## ZnCr2Sc (C2, monoclinic)
r2SCAN meta-GGA results
computed E_gap: 0.00 eV